Simulation summary

1. BaZn2AlSn (space group I4mm): DFT-r2SCAN field gradient Vzz (Sn) 2.60 ×10²¹ V/m², field gradient's asymmetry (Sn) 0.00
2. Ba2Mn2S5 (space group C2/m): DFT-r2SCAN field gradient Vzz (Ba) 2.55 ×10²¹ V/m², field gradient's asymmetry (Ba) 0.38, quadrupole coupling size (Ba) 14.6 MHz, highest NQR line (Ba) 7.44 MHz, field gradient Vzz (Mn) 1.36 ×10²¹ V/m², field gradient's asymmetry (Mn) 0.91
3. Ag₃S₄Ti (space group P4̄3m): r2SCAN+rVV10 field gradient Vzz (Ag) -4.71 ×10²¹ V/m², field gradient's asymmetry (Ag) 0.00, field gradient Vzz (Ti) 0.00 ×10²¹ V/m², field gradient Vzz (S) -7.45 ×10²¹ V/m², field gradient's asymmetry (S) 0.00, quadrupole coupling size (S) 12.5 MHz
4. Cs₂O₄Zn₃ (space group Ibam): DFT-r2SCAN field gradient Vzz (Cs) 5.81 ×10²¹ V/m², field gradient's asymmetry (Cs) 0.65, quadrupole coupling size (Cs) 0.482 MHz, highest NQR line (Cs) 0.099 MHz, field gradient Vzz (O) 3.38 ×10²¹ V/m², field gradient's asymmetry (O) 0.30
5. LaMgPt₂Zn₂ (space group P3̄m1): DFT-r2SCAN field gradient Vzz (La) -7.57 ×10²¹ V/m², field gradient's asymmetry (La) 0.00, quadrupole coupling size (La) 37.7 MHz, highest NQR line (La) 8.08 MHz, field gradient Vzz (Mg) 0.76 ×10²¹ V/m², field gradient's asymmetry (Mg) 0.00
6. Ca3NiCu2 (space group Pnma): DFT-r2SCAN field gradient Vzz (Ni) 1.78 ×10²¹ V/m², field gradient's asymmetry (Ni) 0.20, quadrupole coupling size (Ni) 6.96 MHz, highest NQR line (Ni) 3.50 MHz
7. MnNiSe₃Tl (space group P2₁/m): DFT-r2SCAN field gradient Vzz (Tl) -6.28 ×10²¹ V/m², field gradient's asymmetry (Tl) 0.99, field gradient Vzz (Ni) 1.10 ×10²¹ V/m², field gradient's asymmetry (Ni) 0.55, quadrupole coupling size (Ni) 4.32 MHz, highest NQR line (Ni) 2.27 MHz
8. Ag₃Cl₅Rb₂ (space group C2/m): r2SCAN+rVV10 field gradient Vzz (Rb) -1.20 ×10²¹ V/m², field gradient's asymmetry (Rb) 0.02, quadrupole coupling size (Rb) 3.88 MHz, highest NQR line (Rb) 1.94 MHz